Calculated properties

In experiments on unstrained CaTe (B1, Fm-3m), the density is 4.33 g/cm³. We ran PBEsol on rock salt calcium telluride in Fm-3m (uniaxial [001] strain of -2%) and found that its density is 4.522 g/cm³, its mean distance to the nearest neighbour is 3.087 Å, its shortest distance from Ca to its first shell of neighbours is 3.087 Å, its longest distance from Ca to its first shell of neighbours is 3.158 Å and its mean transverse strain is 0.263 %. As measured, BaTiO3 (Pm-3m) has a density of 6.02 g/cm³ (cubic) and a = 4.012 Å (cubic perovskite, phase stable above 393 K). We ran PBE on cubic barium titanate in Pm-3m (starting symmetry: Pmmm) and found that its density is 5.919 g/cm³, its mean distance to the nearest neighbour is 2.182 Å, its lattice constant a is 4.029 Å and its shortest distance from Ti to another atom is 2.015 Å. As measured, SiO2 (amorphous, fused quartz) has a density of 2200 kg/m³ (298 K). We ran r²SCAN on silica in I41/amd and found that its density is 3.892 g/cm³, its mean distance to the nearest neighbour is 1.760 Å, its lattice constant a is 3.488 Å, its lattice constant c is 8.427 Å and its shortest distance from Si to another atom is 1.760 Å. When NiLiSe2S2 in P2/m is calculated with PBEsol, the density is 4.604 g/cm³, the mean distance to the nearest neighbour is 2.276 Å, the lattice constant a is 4.969 Å, the lattice constant b is 3.614 Å, the lattice constant c is 5.779 Å and the β of the conventional cell is 90.99 °. We ran PBEsol on Ti3WCo8 in R3m and found that its density is 9.486 g/cm³, its mean distance to the nearest neighbour is 2.430 Å, its lattice constant a is 4.625 Å, its lattice constant c is 22.65 Å and its mean distance from the W site to its 16 nearest neighbours is 2.736 Å. In experiments on In (A6, I4/mmm), the density is 7.31 g/cm³ (298 K). When indium in R-3m is calculated with PBE, the density is 6.921 g/cm³, the mean distance to the nearest neighbour is 3.336 Å, the lattice constant a is 3.447 Å, the lattice constant c is 8.034 Å and the mean distance from the In site to its 3 nearest neighbours is 3.336 Å. When magnesium cadmium zinc telluride (MgCd2Zn5Te8) in P3m1 is calculated with PBE, the density is 5.254 g/cm³, the mean distance to the nearest neighbour is 2.709 Å, the lattice constant a is 4.450 Å, the lattice constant c is 29.43 Å and the mean distance from the Te site to its 4 nearest neighbours is 2.738 Å. When SrInPb in Pnma is calculated with PBEsol, the density is 7.342 g/cm³, the mean distance to the nearest neighbour is 3.170 Å, the lattice constant a is 7.869 Å, the lattice constant b is 4.853 Å, the lattice constant c is 9.705 Å and the mean distance from the Pb site to its 9 nearest neighbours is 3.319 Å. We ran PBEsol on yttrium platinum antimonide in F-43m (under biaxial strain of +1% in the (001) plane) and found that its density is 9.567 g/cm³, its mean distance to the nearest neighbour is 2.839 Å, its shortest distance from Sb to its first shell of neighbours is 2.839 Å, its longest distance from Sb to its first shell of neighbours is 2.839 Å and its strain normal to the (001) plane is -0.820 %. When tungsten triselenide in P4/nmm is calculated with PBE+D3(BJ), the density is 5.314 g/cm³, the mean distance to the nearest neighbour is 2.349 Å, the lattice constant a is 6.647 Å, the lattice constant c is 5.951 Å and the shortest distance from W to another atom is 2.262 Å. Experiment gives ZnS (P63mc) a density of 4.099 g/cm³ (6H) and a = 3.82, c = 18.71 Å (6H). We ran PBE on 6H-zinc sulfide (initial symmetry P63mc, configuration 2) and found that its density is 4.008 g/cm³, its mean distance to the nearest neighbour is 2.357 Å, its lattice constant a is 3.849 Å, its lattice constant c is 18.88 Å and its shortest distance from Zn to another atom is 2.357 Å. When barium strontium hafnium oxide (BaSrHf2O6) in P4/mmm is calculated with PBE, the density is 7.764 g/cm³, the mean distance to the nearest neighbour is 2.248 Å, the lattice constant a is 4.170 Å, the lattice constant c is 8.339 Å and the mean distance from the Hf site to its first shell of neighbours is 2.082 Å. When Hf4SiC in Imma is calculated with PBEsol, the density is 11.17 g/cm³, the mean distance to the nearest neighbour is 2.329 Å, the lattice constant a is 6.702 Å, the lattice constant b is 6.877 Å, the lattice constant c is 9.732 Å and the mean distance from the Hf site to its first shell of neighbours is 2.295 Å. We ran PBEsol on Ni2SbBr in P-6m2 and found that its density is 7.750 g/cm³, its mean distance to the nearest neighbour is 2.567 Å, its lattice constant a is 3.863 Å, its lattice constant c is 5.289 Å and its mean distance from the Sb site to its 6 nearest neighbours is 2.567 Å. We ran PBE+D3(BJ) on vanadium hafnium tantalum sulfide (VHfTaS6) in P3m1 and found that its density is 5.918 g/cm³, its mean distance to the nearest neighbour is 2.453 Å, its lattice constant a is 3.394 Å, its lattice constant c is 16.95 Å and its mean distance from the S site to its 3 nearest neighbours is 2.453 Å. Measurements on unstrained HfN (cubic, Fm-3m) find a density of 13.94 g/cm³ (theoretical density). When zinc blende hafnium nitride (under biaxial strain of -1% in the (110) plane) is calculated with PBEsol, the density is 11.13 g/cm³, the mean distance to the nearest neighbour is 2.102 Å, the shortest distance from N to its first shell of neighbours is 2.102 Å, the longest distance from N to its first shell of neighbours is 2.108 Å and the strain normal to the (110) plane is 0.961 %.